K2HoErTe4 in P2/m was studied in r2SCAN+rVV10, where its minimum erbium–tellurium bond distance d_min equals 3.07 angstrom, its minimum holmium–tellurium bond distance d_min equals 3.07 angstrom and its minimum potassium–tellurium bond distance d_min equals 3.47 angstrom.